Calculated properties

| Compound | Space group | Case | Functional | Remark | Result |
|---|---|---|---|---|---|
| monoclinic ZrO₂ | P2₁/c, No. 14 | carbon–chlorine complex (C_O–Cl_O), charge -2, spin 1/2, on the O site with 4 Zr at a mean 2.21 Å and the O site with 3 Zr at a mean 2.09 Å, about C1 symmetry, nucleus: Zr with 7 O at 2.02 to 2.31 Å, 3.27 Å from the atom with the most spin | DD-PBE0 on HSE06 geometries | hardly checked against measurements for such a metal; the orbital term is left out, and may be large; the isotropic part lacks core polarization | b(⁹¹Zr) (axial hf coupling, A∥ = a + 2b) -0.67 MHz |
| a shorted capacitor of tetragonal (P4mm) PbTiO3 (001) between Ir(001) electrodes | - | 16 cation planes thick, ending in TiO2 below and PbO above, fcc Ir strained to fit the film, abrupt single-domain model, polarized away from the top interface, planes counted from the interface that the polarization points away from | r²SCAN+rVV10 | not checked against measurements | average atoms-in-molecules (AIM) charge per cation in cation layer 1 1.38 e; average atoms-in-molecules (AIM) charge per cation in cation layer 2 2.29 e; average atoms-in-molecules (AIM) charge per cation in cation layer 3 1.43 e; average atoms-in-molecules (AIM) charge per cation in cation layer 4 2.30 e; average atoms-in-molecules (AIM) charge per cation in cation layer 5 1.43 e; average atoms-in-molecules (AIM) charge per cation in cation layer 6 2.31 e |
| polar orthorhombic (Pca21) HfO2 with Ba on 6.25% of the cation sites and W on 6.25% of the cation sites | - | stress-free, one quasi-random Hf28Ba2W2O64 cell, uniform polarization reversal through the tetragonal structure | r²SCAN+rVV10 | - | mean anion shift relative to the cation sublattice 0.546 Å; path-averaged effective charge of an anion -1.95 e |
| cubic GaAs | F4̄3m, No. 216 | Ge on As's site at the As core of the 90° Shockley partial, Burgers vector 1/6⟨112⟩, line along ⟨110⟩, glide plane (111), core structure: glide set, with the double-period reconstruction, one defect per 16.0 Å of line | r2SCAN | this method missed its lab check in Si; includes the potential of a charged line, which depends on the cell | Eb to the dislocation (q = -1, Eb > 0 attractive) 0.90 eV |
| a-InGaZnO₄ with 6.9 surface OH sites per nm² | - | band of the symmetric C-H stretch of CH3 bonded to C (3 modes per cell) at the reacting site before the step O-H* + O-SiH2(NHtBu)* → (O)2SiH2* + tBuNH2 (earlier: SiH2(NHtBu)2 binds at O-H and loses NHtBu as tBuNH2), 1.2 nm² cell | PBEsol | not checked against measurements; one small patch, and a learned potential made the glass; rough, from few k-points | IR band intensity per simulation cell (sum over both field directions parallel to the surface) 53 km/mol |
| amorphous Ga2O3 | - | Ga atom (bonded to 5 O; 3.53 Å from the defect) at an O vacancy with one H 3.0 Å away (charge -1; as H on metal; the missing O was bonded to 3 Ga; the metals nearest to the vacant site are Ga at 1.0 Å, Ga at 1.8 Å, Ga at 2.5 Å, Ga at 3.0 Å and Ga at 3.2 Å) | r2SCAN | such values missed their lab check; a learned potential made the glass; metals trap two of the electrons; includes a lasting rearrangement of the glass | C_Q (e²qQ/h) of ⁷¹Ga 19.8 MHz; quadrupolar asymmetry parameter ηQ 0.06 |
| gas-phase dissociative ionization e⁻ + AlH2(NMe2) → AlH2 + NMe2⁺ (rearranged) + 2 e⁻ | - | - | r²SCAN-D4//ωB97X-D3(BJ) | not checked against measurements | thermochemical threshold Eth(0 K) 9.76 eV |
| reaction Al(N(CH3)2)2(iPr-amd)* → Al(N(CH3)2)2* + iPr-amd* on Al/Cu-terminated η2-CuAl(001) (axes b < c < a) | - | iPr-amd: N,N'-diisopropylacetamidinate | rev-vdW-DF2 | this method missed its lab check; DFT didn't follow the whole path | activation energy from the adsorbed reactant 1.24 eV; transition-state energy referenced to the vapor-phase reactant -1.34 eV |
| NiAl | Pm-3m | H-O pair (interstitial H and O off-centre on a vacant Ni site), CsCl type structure, 108-site supercell | r2SCAN | not checked against measurements; the lone H has another site of nearly the same energy; may include binding to the vacancy beside O | binding energy (most stable structure identified, positive for attraction and negative for repulsion) 0.407 eV |
| hydroxylated (101) surface of α-cristobalite SiO₂, 4.9 OH nm⁻², all single silanols | - | reaction O-Mn(EtCp)* + H2 → O-MnH* + EtCpH (co-reactant's ligand exchange; following O-H* + Mn(EtCp)2 → O-Mn(EtCp)* + EtCpH; the grafted Mn is bonded to one O and one OH of the surface), 1.63 nm² cell | HSE06-D3(BJ)//r²SCAN+rVV10 | r2SCAN+rVV10 missed its lab check on barriers | Ea (relative to the adsorbed state) 1.05 eV; transition-state energy relative to the separated reactants 0.99 eV; reverse activation energy from the adsorbed products 0.63 eV; overall barrier height, largest energy difference between any state and a later, higher one, counting desorption 1.30 eV |
| InP | - | magnesium–phosphorus complex (Mg_In–P_In), charge 0, C1 symmetry, local vibrational mode: the 4th highest of 12 found about its light atoms | r2SCAN | further local modes may be missing; may lie within the host's longitudinal optical band | ²⁴Mg → ²⁶Mg isotope shift of the harmonic frequency (defect Mg atom substituted) -2.4 1/cm |
| AlN | - | oxygen–scandium complex (O_N–Sc_Al), in its lowest form at each charge | HSE06 | not checked against measurements | lowest principal elastic dipole moment at charge -1 and EF = Ev (positive sign: defect expands the lattice) 9.6 eV; elastic dipole tensor, middle principal component, q = -1, EF at VBM, positive if the defect expands the lattice 19.1 eV; maximum eigenvalue of the elastic dipole tensor Pij for q = -1 and EF = E_VBM (positive = expansive) 21.1 eV |